Simulation summary

## cubic diamond (carbon), substitutional Mo (MoC), charge +1, spin 1/2, about C2v symmetry, nucleus: Mo with 12 C at 1.85 to 2.57 Å, part of the defect and with the most spin
DD-PBE0 on HSE06 geometries results
remark: not checked against measurements
molybdenum-95 NQCC: -5.24 MHz

## monoclinic ZrO2 [P21/c], Mo on Zr's site, charge -1, spin 3/2, about C1 symmetry, nucleus: Mo with 6 O at 2.03 to 2.25 Å, part of the defect and with the most spin
PBEsol on HSE06 geometries results
remark: not checked against measurements
molybdenum-95 NQCC: -1.07 MHz